First-principles data

tetragonal Ba2Sr2Bi2O [I4/mmm] was studied in vdW-DF3-opt1 (remark: doubtful: the cell and its end members may not have kept one structure), where its formation energy referenced to the I4/mmm phases of Ba4Bi2O and Sr4Bi2O equals 91.31 meV/atom.